When Mo₂SiS (P6̄m2, no. 187) is calculated with DFT (PBE), the heat of formation is -0.4 eV atom⁻¹. We ran r²SCAN+rVV10 on Mo4As2S11 (P3) and found that its theoretical Eg is 1.3 eV. When Zr₂UO₆ (P4₂/nmc, no. 137) is calculated with DFT (r2SCAN), the theoretical Eg is 0.0 eV. When Al₂CO (R3̄m, no. 166) is calculated with DFT (r2SCAN), the net magnetization is 0.0 μ_B/atom. We ran DFT (r2SCAN) on In₈RhLa₂ (P4/mmm, no. 123) (no spin) and found that its compression modulus is 65 GPa. When Mn₄AsCl₅ (P1̄, no. 2) is calculated with r²SCAN+U+rVV10, the decomposition energy (negative if stable) is 49 meV per atom. When CoZrAs (Pnma, no. 62) is calculated with DFT (LDA), the cell volume per atom is 14 Å³ per atom. We ran DFT (r2SCAN) on CoLu₂Ge₂ (C2/m, no. 12) and found that its cell volume per atom is 18 Å³ per atom.